initially bare bixbyite In2O3(111), after replacing 5.1 O per nm² by S, cell area 1.78 nm² | r2SCAN+rVV10 | avg. Bader partial charge, added S on 3 In -0.88 e | ⟨d(S–In)⟩ for added S bonded to 3 In 2.507 angstrom
initially bare (-111)-oriented monoclinic HfO₂ with 1.5 × 10¹⁴ S atoms/cm² incorporated in place of O, cell area 1.31 nm² | r2SCAN+rVV10 | avg. Bader partial charge, added S on 3 Hf -1.22 e | ⟨d(S–Hf)⟩ for added S bonded to 3 Hf 2.602 angstrom
hydroxylated bixbyite Y2O3(111), with 3.1 bridging OH per nm², after adsorbing 0.5 HF per nm², 1.94 nm² cell | r2SCAN+rVV10 | avg. Bader partial charge, added H on 1 O 0.55 e | ⟨d(H–O)⟩ for added H bonded to 1 O 0.963 angstrom
structurally rearranged OH-functionalized amorphous InGaZnO₄ that has adsorbed 1.7 HCl molecules per square nanometer, cell area 1.16 nm² | r2SCAN+rVV10 (remark: a rebuilt layer, which a real surface needn't reach; one patch of a glass that a learned potential made) | avg. Bader partial charge, added H on 1 O 0.63 e | ⟨d(H–O)⟩ for added H bonded to 1 O 0.999 angstrom
hydroxylated anatase TiO2(001), with 4.7 terminal OH per nm², after adsorbing 4.7 HF per nm², 1.28 nm² cell | r2SCAN+rVV10 (remark: a rebuilt layer, which a real surface needn't reach) | avg. Bader partial charge, added H on 1 O 0.63 e | ⟨d(H–O)⟩ for added H bonded to 1 O 0.980 angstrom
α-quartz SiO₂(0001) slab with 3.5 HCl adsorbed per nm² of its initially bare, Si–O–Si-bridged face, cell area 1.44 nm² | r2SCAN+rVV10 (remark: a rebuilt layer, which a real surface needn't reach) | avg. Bader partial charge, added H on 1 O 0.62 e | ⟨d(H–O)⟩ for added H bonded to 1 O 0.963 angstrom
structurally rearranged OH-functionalized amorphous Al₂O₃ that has adsorbed 1.8 HF molecules per square nanometer, cell area 1.11 nm² | r2SCAN+rVV10 (remark: a rebuilt layer, which a real surface needn't reach; one patch of a glass that a learned potential made) | avg. Bader partial charge, added H on 1 O 0.61 e | ⟨d(H–O)⟩ for added H bonded to 1 O 0.966 angstrom
β-Si₃N₄(0001) (6.0 NH₂/nm², 6.0 NH/nm²) after uptake of 2.7 HCl/nm², cell area 1.50 nm² | r2SCAN+rVV10 | avg. Bader partial charge, added H on 1 N 0.47 e | ⟨d(H–N)⟩ for added H bonded to 1 N 1.041 angstrom
(0001) surface of GaN, three quarters of its topmost gallium atoms capped by OH and the remainder by H₂O, following adsorption of 3.8 HCl per square nanometer, cell area 1.05 nm² | r2SCAN+rVV10 (remark: a rebuilt layer, which a real surface needn't reach; the polar slab has an unscreened field; the starting surface has a lower form) | avg. Bader partial charge, added Cl on 1 Ga -0.60 e | ⟨d(Cl–Ga)⟩ for added Cl bonded to 1 Ga 2.159 angstrom
Cl-adsorbed NiSi(010) (0.9 atoms/nm² on the bare surface, Pnma setting with b shortest), cell area 1.13 nm² | r2SCAN+rVV10 (remark: the starting surface has a lower form) | avg. Bader partial charge, added Cl on 1 Si -0.78 e | ⟨d(Cl–Si)⟩ for added Cl bonded to 1 Si 2.090 angstrom
F/W(110) with 14.2 F atoms nm⁻² adsorbed on the originally clean surface, cell area 0.85 nm² | r2SCAN+rVV10 | avg. Bader partial charge, added F on 2 W -0.68 e | ⟨d(F–W)⟩ for added F bonded to 2 W 2.095 angstrom
4H-SiC(0001), with one H on each top Si atom, after replacing 3.1 H per nm² by F, cell area 0.98 nm² | r2SCAN+rVV10 (remark: on the hexagonally stacked one of this polytype's two terraces) | avg. Bader partial charge, added F on 1 Si -0.88 e | ⟨d(F–Si)⟩ for added F bonded to 1 Si 1.601 angstrom
HF-adsorbed fluorinated m-ZrO₂(-111) (rearranged, with surface F, 0.8 HF/nm²), cell area 1.33 nm² | r2SCAN+rVV10 (remark: a rebuilt layer, which a real surface needn't reach) | avg. Bader partial charge, added H on 1 O 0.65 e | ⟨d(H–O)⟩ for added H bonded to 1 O 0.976 angstrom
N/Al(110) with 2.2 N atoms nm⁻² adsorbed on the originally clean surface, cell area 0.90 nm² | r2SCAN+rVV10 (remark: a rebuilt layer, which a real surface needn't reach) | avg. Bader charge of added N (bonded to 4 Al, ≥1 of them > 0.6 Å above it) -2.57 e | mean length of the bonds from added N to its Al neighbours (4 bonded, one or more over 0.6 Å higher than the N) 1.889 angstrom
initially pristine wurtzite ZnO(10-10) with HF adsorbed at 0.7 nm⁻², cell area 1.34 nm² | r2SCAN+rVV10 | avg. Bader partial charge, added F on 2 Zn -0.76 e | ⟨d(F–Zn)⟩ for added F bonded to 2 Zn 2.003 angstrom
initially bare cubic TaN(100), after adsorbing 15.6 O per nm², 0.77 nm² cell | r2SCAN+rVV10 (remark: a rebuilt layer, which a real surface needn't reach; r2SCAN+rVV10's magnetism here may be an artefact; the slab may be too thin; the starting surface has a lower form) | avg. Bader partial charge, added O on 3 Ta -1.19 e | ⟨d(O–Ta)⟩ for added O bonded to 3 Ta 2.053 angstrom
Br/TiN(100) with 8.4 Br atoms nm⁻² adsorbed on the originally clean surface, cell area 0.71 nm² | r2SCAN+rVV10 | avg. Bader partial charge, added Br on 1 Ti -0.45 e | ⟨d(Br–Ti)⟩ for added Br bonded to 1 Ti 2.376 angstrom
silicon (100) surface, initially bare with p(2×2) buckled dimers, after adsorption of 6.8 × 10¹⁴ HF molecules/cm², cell area 1.18 nm² | r2SCAN+rVV10 (remark: a rebuilt layer, which a real surface needn't reach) | avg. Bader partial charge, added F on 1 Si -0.87 e | ⟨d(F–Si)⟩ for added F bonded to 1 Si 1.583 angstrom
AlN(10-10), with one NH2 on each top Al and one H on each top N, after adsorbing 2.2 HCl per nm², cell area 0.93 nm² | r2SCAN+rVV10 | avg. Bader partial charge, added H on 1 N 0.46 e | ⟨d(H–N)⟩ for added H bonded to 1 N 1.038 angstrom
initially bare Si0.5Ge0.5(100), with buckled dimers (p(2×2)), after adsorbing 1.6 HF per nm², cell area 1.23 nm² | r2SCAN+rVV10 (remark: one random arrangement of the alloy) | avg. Bader partial charge, added H on 1 Si -0.66 e | ⟨d(H–Si)⟩ for added H bonded to 1 Si 1.493 angstrom
a rearranged form of fluorinated β-Ga2O3(010), with terminal F and bridging F, after replacing 0.7 O per nm² by 2 F each, 1.37 nm² cell | r2SCAN+rVV10 | avg. Bader partial charge, added F on 2 Ga -0.75 e | ⟨d(F–Ga)⟩ for added F bonded to 2 Ga 1.941 angstrom
initially bare Cu(100), after adsorbing 3.9 Br per nm², 1.01 nm² cell | r2SCAN+rVV10 | avg. Bader partial charge, added Br on 4 Cu -0.47 e | ⟨d(Br–Cu)⟩ for added Br bonded to 4 Cu 2.571 angstrom
Mo(110)-(2×1)-O (0.5 ML, threefold hollow sites) after adsorption of 7.2 Cl atoms/nm², cell area 1.12 nm² | r2SCAN+rVV10 (remark: a rebuilt layer, which a real surface needn't reach) | avg. Bader partial charge, added Cl on 3 Mo -0.50 e | ⟨d(Cl–Mo)⟩ for added Cl bonded to 3 Mo 2.562 angstrom
initially bare Ir(111), after adsorbing 15.7 Cl per nm², 0.76 nm² cell | r2SCAN+rVV10 (remark: a rebuilt layer, which a real surface needn't reach) | avg. Bader charge of added Cl (bonded to 2 Ir, ≥1 of them > 0.6 Å above it) -0.34 e | mean length of the bonds from added Cl to its Ir neighbours (2 bonded, one or more over 0.6 Å higher than the Cl) 2.339 angstrom